Computed values

Calculations on substitutional beryllium on the gallium site adjacent to an interstitial hydrogen atom in CuAu-type InGaAs2 (In and Ga in alternate (001) planes (the real alloy is mostly random), charge 0, atom: Be with 3 As at 2.22 to 2.25 Å, part of the defect) with r2SCAN ΔSCF (remark: such values missed their lab check, which had only other elements; one k-point can split like atoms by about 0.3 eV) yield a Be 1s BE shift referenced to the beryllium-on-gallium defect with charge -1 of 0.59 eV.
Calculations on a substitutional aluminum dopant adjacent to a substitutional beryllium dopant in cubic carbon in Fd-3m, No. 227 (charge -1, atom: Be with 6 C at 1.62 to 1.93 Å and 1 Al at 1.96 Å, part of the defect) with PBEsol ΔSCF on r2SCAN geometries (remark: such values missed their lab check, which had only other elements; one k-point can split like atoms by about 0.3 eV) yield a Be 1s BE shift referenced to the beryllium-on-carbon defect with charge -2 of 5.31 eV.
Calculations on Be on Ga's site next to S on O's site in beta-Ga2O3 in C2/m (charge +1, on the Ga site with 4 O at 1.84 to 1.87 Å and the O site with 3 Ga at 1.84 to 1.94 Å, atom: Be with 3 O at 1.60 to 1.65 Å and 1 S at 2.14 Å, part of the defect) with HSE06 ΔSCF on r2SCAN geometries (remark: such values missed their lab check, which had only other elements) yield a Be 1s BE shift referenced to the beryllium-on-gallium defect with charge -1 of 0.48 eV.